DFT results

Ge in place of one Co atom 3.0 Å below the Co/Si-terminated CoSi(100) surface was studied in r2SCAN+rVV10 on rescaled rev-vdW-DF2 geometries (remark: the same calculation in rev-vdW-DF2 missed its lab check on pure metals; the slab may have a lower magnetic state; the clean slab may be magnetic; metastable, as a structure with a displaced host atom lies over 1 eV lower), where its formation energy of substitutional Ge on the Co site, referenced to solid Ge and ferromagnetic solid Co equals 2.95 eV.
Within rev-vdW-DF2, Al(111) with one Al atom 2.4 Å below the surface replaced by I (I moves off-site on relaxation) (remark: this method missed its lab check on pure metals; in this small cell a structure with slid planes lies lower) is found to have a ΔE for host + HI(g) → host with I replacing one Al + ½ H2(g) + Al(s) of 1.63 eV and a segregation energy ΔE_seg referenced to a like site 4.7 Å beneath the surface (negative values favour this site) of -0.47 eV.
Within r2SCAN+rVV10 on rescaled rev-vdW-DF2 geometries, P in place of one Al atom 4.1 Å below the Al/Co-terminated CoAl(110) surface (remark: the same calculation in rev-vdW-DF2 missed its lab check on pure metals; the slab may have a lower magnetic state) is found to have a formation energy of substitutional P at the Al site relative to PH3(g) − 3/2 H2(g) and Al(s) of 0.53 eV.
Within BEEF-vdW on rescaled rev-vdW-DF2 geometries, Pd(100) with one top-layer Pd atom replaced by In (remark: the same calculation in rev-vdW-DF2 missed its lab check on pure metals) is found to have a formation energy of substitutional In at the Pd site relative to InH3(g) − 3/2 H2(g) and Pd(s) of -4.07 eV and a segregation energy ΔE_seg referenced to a like site 3.9 Å beneath the surface (negative values favour this site) of -0.09 eV.